* NbAs (space group #109), suspended 1.65 nm diameter [100]-oriented nanowire, 42 atoms per repeat, as Nb21As21: r²SCAN proportion of bulk bonds up to 3.16 Å long missing from the unrelaxed as-cut structure 14 %, fraction of atoms with CN < CN_bulk in the ideal bulk-truncated structure 40 %